First-principles data

cubic WPd12 (001) (Im-3, no. 204), 7.3-Å-thick slab by HSEsol → WF 5.1 eV
tetragonal Hf2Au3Cu (110) (P4mm, no. 99), 4.9-Å-thick slab by DFT (PBEsol) → WF 4.5 eV
tetragonal Rh2Pd (100) (I4/mmm, no. 139), 5.4-Å-thick slab by HSE06 hybrid DFT → WF 4.7 eV
Au3Cu (I4/mmm), (100) surface, 4.0 Å film by r2SCAN meta-GGA (remark: doubtful) → WF 5.1 eV